| Crystal | Functional | Remark | Barrier along the proposed path, relative to the gas-phase reactant [eV] |
|---|---|---|---|
| decomposition AlI3* → AlI2* + I* over Al-terminated γ-TiAl(110) | RPBE//rev-vdW-DF2 | it probably has a faster way to split; no saddle was found on the path; a reactant or product has no intact minimum | -1.31 |
| O3* → O2* + O* on Ru(10-11) | rev-vdW-DF2 | this method missed its lab check; it probably has a faster way to split; no saddle, as the path falls straight to the products; a reactant or product has no intact minimum | -4.23 |
| MoOCl4* → MoOCl3* + Cl* on Mo(111) | r2SCAN+rVV10//rev-vdW-DF2 | the same calculation in rev-vdW-DF2 missed its lab check; it probably has a faster way to split; no saddle, as the path falls straight to the products; a reactant or product has no intact minimum; further bonds break past the saddle | -7.39 |
| elementary step Br2_ads → 2 Br_ads at the Al-terminated Al3Ti(110) surface | optB88-vdW//rev-vdW-DF2 | the same calculation in rev-vdW-DF2 missed its lab check; no saddle, as the path falls straight to the products; a reactant or product has no intact minimum | -1.87 |